Calculated properties

gaseous Mo(MeCp)(CO)2(NO)⁻, doublet, anion of: dicarbonyl(methylcyclopentadienyl)(nitrosyl)molybdenum / ωB97X-D3(BJ) / θ(C–Mo–N): 96 deg / MeCp-Mo-N angle: 122 degrees